{"formula": "near-interfacial N_Ge defect with H incorporated in GeO2-on-Ge(001)", "case": "d_int = 4.0 Å (in Ge, from interface #1)", "xc": "hybrid DFT (HSE06)", "remark": "one site in one model; not checked against measurements", "defect passivation energy with chemical potentials set by H2 molecules (Fermi energy at Ge midgap, negative if exothermic) [eV]": -0.60}
{"formula": "O dangling bond (backed by one Si) with added H near the interface of SiO2 on Si(111)", "case": "distance from interface 1 into the amorphous SiO2: 4.2 Å", "xc": "HISS", "remark": "one site in one model; the defect moves or rebonds away from this site; its rebonding leaves an atom further out short of a bond; a lower structure may be missing; the same calculation in HSE06 missed its lab check", "defect passivation energy with chemical potentials set by H2 molecules (Fermi energy at Si midgap, negative if exothermic) [eV]": -0.44}